Relaxed structures from a DFT study of Pt(MeCp)Me3 adsorbed on Ru(0001), with a full layer of H in fcc hollows

They can include metastable forms and reference structures, such as a clean host or a free molecule. Learned potentials proposed many of the starting structures, and made any amorphous part.

A slab (C9H32PtRu64), relaxed in r2SCAN+rVV10 with the first 32 atoms held:
106
Lattice="10.788 0 0 -5.394 9.3427 0 0 0 28" pbc="T T F"
Ru 0 1.557 5
Ru 2.697 1.557 5
Ru 5.394 1.557 5
Ru 8.091 1.557 5
Ru -1.349 3.893 5
Ru 1.349 3.893 5
Ru 4.045 3.893 5
Ru 6.743 3.893 5
Ru -2.697 6.229 5
Ru 0 6.229 5
Ru 2.697 6.229 5
Ru 5.394 6.229 5
Ru -4.045 8.564 5
Ru -1.349 8.564 5
Ru 1.349 8.564 5
Ru 4.045 8.564 5
Ru 1.349 0.779 7.126
Ru 4.045 0.779 7.126
Ru 6.743 0.779 7.126
Ru 9.44 0.779 7.126
Ru 0 3.114 7.126
Ru 2.697 3.114 7.126
Ru 5.394 3.114 7.126
Ru 8.091 3.114 7.126
Ru -1.349 5.45 7.126
Ru 1.349 5.45 7.126
Ru 4.045 5.45 7.126
Ru 6.743 5.45 7.126
Ru -2.697 7.786 7.126
Ru 0 7.786 7.126
Ru 2.697 7.786 7.126
Ru 5.394 7.786 7.126
Ru 0.005 1.555 9.232
Ru 2.702 1.554 9.237
Ru 5.399 1.554 9.232
Ru 8.096 1.555 9.231
Ru -1.344 3.89 9.233
Ru 1.353 3.89 9.232
Ru 4.051 3.891 9.232
Ru 6.748 3.89 9.231
Ru -2.692 6.226 9.231
Ru 0.004 6.226 9.23
Ru 2.702 6.226 9.232
Ru 5.399 6.226 9.232
Ru -4.041 8.561 9.232
Ru -1.343 8.561 9.232
Ru 1.354 8.562 9.233
Ru 4.051 8.562 9.232
Ru 1.355 0.774 11.339
Ru 4.054 0.774 11.336
Ru 6.749 0.774 11.338
Ru 9.448 0.774 11.338
Ru 0.009 3.109 11.336
Ru 2.704 3.111 11.339
Ru 5.404 3.111 11.335
Ru 8.098 3.111 11.338
Ru -1.343 5.446 11.337
Ru 1.357 5.445 11.337
Ru 4.053 5.446 11.338
Ru 6.751 5.445 11.337
Ru -2.689 7.779 11.335
Ru 0.007 7.783 11.337
Ru 2.705 7.781 11.337
Ru 5.401 7.782 11.338
H -1.342 2.326 12.37
H 1.365 2.326 12.365
H 4.059 2.342 12.352
H 6.749 2.327 12.376
H -2.684 4.664 12.376
H 0.011 4.672 12.368
H 2.704 4.677 12.374
H 5.401 4.663 12.376
H -4.035 7.006 12.375
H -1.337 7.006 12.376
H 1.357 7 12.373
H 4.057 7 12.375
H -2.696 9.328 12.353
H 0.029 9.327 12.373
H 2.707 9.339 12.373
H 5.394 9.334 12.375
H 0.177 3.153 14.316
H 5.134 1.754 14.812
H -1.55 8.742 14.8
C 3.389 0.372 14.901
C 4.067 1.615 14.901
C 1.986 0.639 15.047
C 3.096 2.656 15.049
C 1.805 2.046 15.134
H 3.295 3.717 15.062
H -4.197 9.244 15.069
C 0.507 2.76 15.283
H -0.271 2.091 15.651
H 0.593 3.605 15.968
Pt 3.09 1.353 16.991
H 5.009 2.934 17.788
H -1.702 8.277 17.782
H 5.5 1.234 18.015
C 4.687 1.952 18.139
H 0.873 2.006 18.199
C -2.354 9.039 18.212
H -3.376 8.662 18.261
C 1.916 2.238 18.427
H 2.07 3.317 18.388
H 4.425 2.017 19.193
H -2.011 9.273 19.219
H 2.15 1.879 19.429
